amorphous SiO$_2$ film surface with an areal OH density of 4.1/nm², reaction O-[C3H9Si]* + AlEt3 → O-AlEt2* + [C3H9Si]Et (AlEt3 = triethylaluminium) at a full inhibitor layer of (dimethylamino)trimethylsilane (bound by SiMe3(NMe2) + H* → SiC3H9* + C2H7N; 2.8 per nm²), less one molecule per cell,, 1.45 nm² cell, gas at 10 Pa; transition-state theory on HSE06-D3(BJ)//r2SCAN+rVV10 (remark: not checked against measurements; one patch of a glass that a learned potential made; the slab has a lower form; with estimated vibrations); log10 of the net turnover frequency in s⁻¹ at 150 °C, neglecting competing reactions: -18.9; log10 of the net turnover frequency in s⁻¹ at 250 °C, neglecting competing reactions: -15.7; log10 of the net turnover frequency in s⁻¹ at 350 °C, neglecting competing reactions: -13.5
monoclinic HfO$_2$, (H$_\text{i}$–N$_\text{i}$) defect complex, charge 0, C1 symmetry, local vibrational mode: the 3rd highest of 4, a bend or wag of H across its bond to N; HSE06 at r2SCAN's lattice; harmonic frequency: 1009 cm⁻¹
Pca2₁ HfO$_2$ with 6.25% Ce on the cation sites, (001) film at -2% biaxial strain, one quasi-random Hf30Ce2O64 cell, uniform polarization reversal with oxygen crossing the cation planes, through Pbcm; PBEsol (remark: the same calculation in r2SCAN+rVV10 missed its lab check; real films switch at far lower fields); ideal coercive field from the steepest point of the switching energy profile, forward: 20.3 MV/cm; intrinsic switching field from the maximum slope of the energy path, backward: 20.2 MV/cm
amorphous mixed oxide of indium, gallium and zinc in the atomic proportions 1:3:2, O atom (neighbours Ga at 1.85 Å (which has 4 O), Ga at 1.93 Å (4 O), Zn at 1.97 Å (4 O); 3.58 Å from the defect) at an O vacancy holding one H (charge -1; as H on metal; the missing O was bonded to 2 In and 1 Ga; nearest metals Ga at 1.8 Å, In at 1.8 Å, In at 2.0 Å, Ga at 3.2 Å and Ga at 3.2 Å); HSE06 ΔSCF on r2SCAN geometries (remark: not checked against measurements; a learned potential made the glass; it may ionize in a larger cell; metals trap two of the electrons, and in HSE06 such forms are almost never as stable as charge +1; without the cell's charged background, about 0.2 eV higher per unit of positive charge); E$_B$(O 1s) − ⟨E$_B$(O 1s, defect-free film)⟩: 0.02 eV